F migration by the interstitial mechanism in WSi2 in I4/mmm (at the highest saddle for diffusion within the (001) plane, F next to 2 Si and 1 W) was studied in r2SCAN, where its lower F vibrational frequency ħω normal to the jump path in a rigid host lattice equals 45 meV and its ħω of F (stiffer of two modes perpendicular to the path, fixed host) equals 64 meV.